V3BN [Cmcm], spin-orbit: if heavy by linear response in r2SCAN -> electron-phonon coupling constant λ 0.40
Ti3Nb2C3N2 [P-3m1] by linear response in r2SCAN -> electron-phonon coupling constant λ 0.76
Li4Cu3 [P6/mmm], spin-orbit: if heavy by linear response in r2SCAN -> electron-phonon coupling constant λ 0.37
palladium triphosphide [Im-3], spin-orbit: if heavy by linear response in r2SCAN -> electron-phonon coupling constant λ 0.65
yttrium monocarbide [C2/m] by linear response in r2SCAN -> electron-phonon coupling constant λ 0.57
calcium subnitride [R-3m] by linear response in r2SCAN -> electron-phonon coupling constant λ 0.10
Ti2V3C5 [R-3m] by linear response in r2SCAN -> electron-phonon coupling constant λ 0.66
ScHf5N5 [C2/m] by linear response in r2SCAN -> electron-phonon coupling constant λ 0.53
scandium dodecaboride [I-42m], spin-orbit: if heavy by linear response in r2SCAN -> electron-phonon coupling constant λ 0.51
Zr6TiN6H2 [R3m] by linear response in r2SCAN -> electron-phonon coupling constant λ 0.61
antiperovskite Ni3ZnN by linear response in PBEsol -> electron-phonon coupling constant λ 1.10
Nb5C4N [C2/m] by linear response in PBEsol -> electron-phonon coupling constant λ 0.94